Calculations on TaVN2 in Pmm2 (-3% uniaxial strain along [100]) with r2SCAN yield a lowest zone-centre optic mode frequency (negative when imaginary) of 241.2 cm⁻¹.
With MACE-MPA-0 (machine-learned potential), we obtain for PdTe2 in P-3m1 a lowest zone-centre optic mode frequency (negative when imaginary) of 63.94 cm⁻¹.
Calculations on marcasite-type OsSb2 (-2% uniaxial strain along [100]) with r2SCAN yield a lowest zone-centre optic mode frequency (negative when imaginary) of 100.3 cm⁻¹.
Calculations on hexagonal-diamond Ge in P63/mmc, hexagonal (-2.4% biaxial strain in the (10-10) plane) with SCAN (remark: doubtful: the k-mesh, or the interpolation on it, may be too coarse) yield a lowest zone-centre optic mode frequency (negative when imaginary) of 49.23 cm⁻¹.
With r2SCAN, we obtain for Sn3ZrS8 in R-3m, rhombohedral (+0.75% biaxial strain in the (0001) plane) a lowest zone-centre optic mode frequency (negative when imaginary) of 25.80 cm⁻¹.
With MACE-MPA-0 (machine-learned potential), we obtain for Pb2BiNbO6 in P4/mmm a lowest zone-centre optic mode frequency (negative when imaginary) of -265.3 cm⁻¹.
Calculations on Ti2SiGe in P-6m2 (-0.8% biaxial strain in the (0001) plane) with PBEsol yield a lowest zone-centre optic mode frequency (negative when imaginary) of 177.2 cm⁻¹.
With rev-vdW-DF2, we obtain for ordered W0.5Mo0.5Te2 in P-6m2, hexagonal (+1% biaxial strain in the (0001) plane) a lowest zone-centre optic mode frequency (negative when imaginary) of 24.41 cm⁻¹.
Calculations on ordered Mg0.5Cd0.5GeO3 in Pmn21, orthorhombic with PET-OMAD-S (machine-learned potential) yield a lowest zone-centre optic mode frequency (negative when imaginary) of 107.5 cm⁻¹.
Calculations on Pt3W in I4/mmm, tetragonal (-0.75% biaxial strain in the (001) plane) with PET-OMat-S (machine-learned potential) yield a lowest zone-centre optic mode frequency (negative when imaginary) of 105.9 cm⁻¹.
With PBEsol, we obtain for Cu3InO2 in R-3m, rhombohedral a lowest zone-centre optic mode frequency (negative when imaginary) of 73.91 cm⁻¹.
Calculations on Ni3SeO6 in R3 with r2SCAN (remark: not the ground state) yield a lowest zone-centre optic mode frequency (negative when imaginary) of 174.6 cm⁻¹.
Calculations on Sn3Si4C5Ge2 in Cm, monoclinic with PET-OMat-S (machine-learned potential) yield a lowest zone-centre optic mode frequency (negative when imaginary) of -85.91 cm⁻¹.
Calculations on wurtzite AlAs in P63mc, hexagonal (-0.75% uniaxial strain along [1-100]) with GFN1-xTB (tight binding) yield a lowest zone-centre optic mode frequency (negative when imaginary) of 36.87 cm⁻¹.
With LDA, we obtain for ordered InSe0.5S0.5 in R3m, rhombohedral (at 6 GPa) a lowest zone-centre optic mode frequency (negative when imaginary) of 46.60 cm⁻¹.
With PET-OMAD-S (machine-learned potential), we obtain for NbLuSi2 in Pmc21, orthorhombic a lowest zone-centre optic mode frequency (negative when imaginary) of 97.74 cm⁻¹.